DFT results

With HSE06, we obtain for Pd on Zn's site in wurtzite ZnO (P63mc) (charge +1, spin 3/2, about C3v symmetry, nucleus: Zn with 4 O at 1.95 to 2.01 Å, 3.3 Å from the atom with the most spin, mean of 6 alike) (remark: the isotropic part lacks core polarization) a ⁶⁷Zn Fermi contact parameter a of -1.95 MHz and a ⁶⁷Zn dipolar hyperfine coupling T (A∥ = a_iso + 2T) of -0.31 MHz.
With PBEsol on HSE06 geometries, we obtain for a chromium interstitial defect neighboring zinc at a substitutional site in Si-I (charge +1, spin 3/2, about C3v symmetry, nucleus: Zn with 4 Si at 2.28 to 2.55 Å and 1 Cr at 2.45 Å, part of the defect, 2.45 Å from the atom with the most spin) (remark: may be spin-contaminated; rough, as it's sensitive to the k-mesh; the isotropic part lacks core polarization) a ⁶⁷Zn Fermi contact parameter a of 5.21 MHz and a ⁶⁷Zn dipolar hyperfine coupling T (A∥ = a_iso + 2T) of 1.17 MHz.